Computed values

Task: estimate the r2SCAN with semicore states result for a Zn atom (bonded to 4 O at 1.93 to 2.06 Å) in non-crystalline InGaZnO<sub>4</sub> formed by cooling at 270 kelvin per picosecond (non-defective cell, melt-quench realization 6) (remark: such values missed their lab check; a learned potential made the glass).
Answer: ⁶⁷Zn quadrupole coupling constant (C_Q) 41.0 MHz